DFT results

We ran HSE06 on ScAu4In (Cmmm) (on the lattice of YAu4In) and found that its calculated band gap is 0.0 eV. We ran TASK on BaSrAl2Ga2O8 (P-3) (+1% (0001) biaxial strain) and found that its calculated band gap is 5.8 eV. When MoCu2Au2 (P-3m1) (cell parameters taken from MoPd2Au2) is calculated with OFR2, the calculated band gap is 0.0 eV. We ran PBEsol on rhenium diboride (R-3m) (-1.6% (10-10) biaxial strain) and found that its calculated band gap is 0.0 eV. When PtAl3 (P-3m1) (cell parameters taken from CuAl3) is calculated with M06-SX, the calculated band gap is 0.0 eV. When BeCd3Se4 (P-43m) is calculated with HSE06, the calculated band gap is 2.1 eV. When LiAuH2 (R-3m) (+3% [0001] uniaxial strain) is calculated with PBEsol, the calculated band gap is 0.0 eV. We ran PBEsol on Ag3SiF7 (Cm) and found that its calculated band gap is 1.1 eV. We ran PBE0 on In2Ga2S3Te (Cm) and found that its calculated band gap is 2.2 eV. We ran HSE12 on Pb2FeWO6 (Fm-3m) and found that its calculated band gap is 0.0 eV. We ran CAM-B3LYP on AgGa3As2Se2 (P-4m2) (+1.2% (110) biaxial strain) and found that its calculated band gap is 3.2 eV. When TiTa3V2N6 (R32) is calculated with PBEsol+DMFT, the calculated band gap is 0.0 eV. When GeNb2SiSb2 (P-4m2) is calculated with r²SCAN+D3(BJ), the calculated band gap is 0.0 eV. We ran PBEsol on Hf5BN4 (I4/m) (at 1.5 gigapascals) and found that its calculated band gap is 0.0 eV. We ran HSE06 on Mg2CdNi3Zn2 (Immm) and found that its calculated band gap is 0.0 eV. When AgZn3InS5 (P1) is calculated with HSE06, the calculated band gap is 2.5 eV.